Simulation summary

a-HfO2 (6.7 OH/nm²), reaction O-H* + HfCl4 → O-HfCl3* + HCl at a full inhibitor layer of 1-hexyne (bound by BuCCH + OH* → C6H9* + H2O; 5.0 per nm²), less one molecule per cell,, 1.19 nm² cell
functional: optB88-vdW//r2SCAN+rVV10
remark: not checked against measurements; from a constrained structure, not a true saddle; one patch of a glass that a learned potential made; the true top may be higher
apparent activation energy relative to the separated reactants: -0.27 eV
activation barrier relative to the adsorbed state: 0.51 eV
TS energy on the inhibited surface relative to that on the uninhibited surface, each at its best site: 1.22 eV

W (110), bare, reaction [C2H3O2]* + Hf(MeCp)2Me2 → Me* + [C2H3O2]Hf(MeCp)2Me* (Hf(MeCp)2Me2 = dimethylbis(methylcyclopentadienyl)hafnium) at a full inhibitor layer of acetic acid (bound by AcOH → C2H3O2* + ½ H2; 7.4 per nm²), 1.48 nm² cell
functional: r2SCAN+rVV10
remark: not checked against measurements; from a constrained structure, not a true saddle
apparent activation energy relative to the separated reactants: 6.53 eV
activation barrier relative to the adsorbed state: 7.00 eV

a-SiO2 (4.1 OH/nm²), reaction O-[C3H9Si]* + AlH3(NMe3) → O-AlH2(NMe3)* + [C3H9Si]H (AlH3(NMe3) = trihydrido(trimethylamine)aluminium) at a full inhibitor layer of (dimethylamino)trimethylsilane (bound by SiMe3(NMe2) + H* → SiC3H9* + C2H7N; 2.8 per nm²), less one molecule per cell,, 1.45 nm² cell
functional: ωB97M-V//r2SCAN+rVV10
remark: not checked against measurements; from a constrained structure, not a true saddle; one patch of a glass that a learned potential made; the slab has a lower form
apparent activation energy relative to the separated reactants: 0.31 eV
activation barrier relative to the adsorbed state: 0.99 eV

pristine (100) surface of TiN, reaction Si2Cl6 → Si(SiCl3)Cl2* + Cl* at a full inhibitor layer of aniline (bound by aniline → C6H6N* + ½ H2; 4.5 per nm²), less one molecule per cell,, 1.78 nm² cell
functional: rev-vdW-DF2//r2SCAN+rVV10
remark: not checked against measurements; from a constrained structure, not a true saddle; the top may be a constrained point on the way into the layer
apparent activation energy relative to the separated reactants: 0.23 eV
TS energy on the inhibited surface relative to that on the uninhibited surface, each at its best site: 2.84 eV